- MnHfCl6 (R-3): r²SCAN+U+rVV10 shifted to the HSE06 gap onset of direct absorption at 1 per μm 4.57 eV, calculated onset above band gap 0.06 eV, onset of direct absorption at 10 per μm 4.82 eV, direct absorption at 589 nm 0.00 per μm, efficiency of an ideal solar cell 0.5 μm thick by direct absorption 0.0 %
- Pb2IF3 (Cmcm): r²SCAN shifted to the HSE06 gap + spin-orbit coupling onset of direct absorption at 1 per μm 3.53 eV, calculated onset above band gap 0.17 eV, onset of direct absorption at 10 per μm 3.79 eV, direct absorption at 589 nm 0.00 per μm, efficiency of an ideal solar cell 0.5 μm thick by direct absorption 1.2 %
- NaTlCeF6 (P-31c): r²SCAN shifted to the HSE06 gap onset of direct absorption at 1 per μm 3.48 eV, calculated onset above band gap 0.07 eV, onset of direct absorption at 10 per μm 3.78 eV, direct absorption at 589 nm 0.00 per μm, efficiency of an ideal solar cell 0.5 μm thick by direct absorption 1.0 %
- ScInSnF6 (P3m1): r²SCAN+rVV10 shifted to the HSE06 gap onset of direct absorption at 1 per μm 4.24 eV, calculated onset above band gap 0.19 eV, onset of direct absorption at 10 per μm 4.35 eV, direct absorption at 589 nm 0.00 per μm, efficiency of an ideal solar cell 0.5 μm thick by direct absorption 0.0 %
- K3Gd(PO4)2 (P21/m): r²SCAN shifted to the HSE06 gap onset of direct absorption at 1 per μm 6.93 eV, calculated onset above band gap 0.12 eV, onset of direct absorption at 10 per μm 8.64 eV, direct absorption at 589 nm 0.00 per μm, efficiency of an ideal solar cell 0.5 μm thick by direct absorption 0.0 %
- TlZnScF6 (Imma): r²SCAN shifted to the HSE06 gap onset of direct absorption at 1 per μm 6.55 eV, calculated onset above band gap 0.52 eV, onset of direct absorption at 10 per μm 7.26 eV, direct absorption at 589 nm 0.00 per μm, efficiency of an ideal solar cell 0.5 μm thick by direct absorption 0.0 %
- Li4Mo5O17 (P-1): r²SCAN shifted to the HSE06 gap onset of direct absorption at 1 per μm 4.57 eV, calculated onset above band gap 0.05 eV, onset of direct absorption at 10 per μm 4.90 eV, direct absorption at 589 nm 0.00 per μm, efficiency of an ideal solar cell 0.5 μm thick by direct absorption 0.0 %
- C18H13Br2Cl (C2): r²SCAN+rVV10 shifted to the HSE06 gap onset of direct absorption at 1 per μm 3.83 eV, calculated onset above band gap 0.20 eV, onset of direct absorption at 10 per μm 3.85 eV, direct absorption at 589 nm 0.00 per μm, efficiency of an ideal solar cell 0.5 μm thick by direct absorption 0.2 %
- La2Zr2O7 (Cmc21): r²SCAN shifted to the HSE06 gap onset of direct absorption at 1 per μm 5.52 eV, calculated onset above band gap 0.18 eV, onset of direct absorption at 10 per μm 5.99 eV, direct absorption at 589 nm 0.00 per μm, efficiency of an ideal solar cell 0.5 μm thick by direct absorption 0.0 %
- Ba2NpCl8 (C2/m): r²SCAN+rVV10 shifted to the HSE06 gap onset of direct absorption at 1 per μm 2.87 eV, calculated onset above band gap 0.11 eV, onset of direct absorption at 10 per μm 3.77 eV, direct absorption at 589 nm 0.00 per μm, efficiency of an ideal solar cell 0.5 μm thick by direct absorption 5.7 %
- CsPaB2O6 (Pmn21): r²SCAN shifted to the HSE06 gap + spin-orbit coupling onset of direct absorption at 1 per μm 5.27 eV, calculated onset above band gap 0.39 eV, onset of direct absorption at 10 per μm 6.00 eV, direct absorption at 589 nm 0.00 per μm, efficiency of an ideal solar cell 0.5 μm thick by direct absorption 0.0 %
- Eu3GdV4O16 (C222): r²SCAN shifted to the HSE06 gap onset of direct absorption at 1 per μm 3.52 eV, calculated onset above band gap 0.06 eV, onset of direct absorption at 10 per μm 3.78 eV, direct absorption at 589 nm 0.00 per μm, efficiency of an ideal solar cell 0.5 μm thick by direct absorption 1.2 %